## fcc Co(111)/marcasite-type OsSb2(110), lattice match 3
r2SCAN+rVV10 results
remark: this method failed a lab check: work of separation
work of separation: 2.02 J/m²

## orthorhombic Sr2SnS4(010)/cubic Ge(110)
r2SCAN+rVV10 results
work of separation: 0.916 J/m²
shortest distance across: 2.28 Å
interface dipole: -1.11 eV